First-principles data

Ag2UO2(SeO3)2 (P21/c) | r²SCAN | average Ag Bader charge: 0.72 e | average U Bader charge: 3.08 e | average Se Bader charge: 2.06 e | average O Bader charge: -1.08 e
Tl₂B₄O₇ (P-1) | r²SCAN | average Tl Bader charge: 0.79 e | average B Bader charge: 2.43 e | average O Bader charge: -1.61 e
Nb₆PtSn (Pm-3) | r²SCAN | average Nb Bader charge: 0.50 e | average Pt Bader charge: -2.00 e | average Sn Bader charge: -1.02 e
Cu₇In₃ (P-1) | r²SCAN | average Cu Bader charge: -0.15 e | average In Bader charge: 0.35 e
Ta2WMo2Si3 (Ibam) | r²SCAN | average Ta Bader charge: 0.95 e | average W Bader charge: 0.05 e | average Mo Bader charge: 0.30 e | average Si Bader charge: -0.85 e
Li₄SnSb₂ (R-3m) | r²SCAN | average Li Bader charge: 0.87 e | average Sn Bader charge: -0.01 e | average Sb Bader charge: -1.74 e
Ho3AlC (Pm-3m) | r²SCAN | average Ho Bader charge: 1.46 e | average Al Bader charge: -2.12 e | average C Bader charge: -2.25 e
YAuSnS₃ (Pnma) | r²SCAN | average Y Bader charge: 2.03 e | average Au Bader charge: -0.05 e | average Sn Bader charge: 1.14 e | average S Bader charge: -1.04 e